1. gas-phase ligand exchange Ti(CH3)2Cp2 + Si2H6 → TiH(CH3)Cp2 + CH3SiH2SiH3: ωB97X-D3(BJ) Ti-H distance (new bond in the first product) 1.68 Å, Ti-H Mayer bond order (new bond in the first product) 0.90, Hirshfeld charge on the Ti in the first product 0.29 e, Si-C distance (new bond in the second product) 1.88 Å, Si-C Mayer bond order (new bond in the second product) 1.11, Hirshfeld charge on the Si at the reaction site in the second product 0.23 e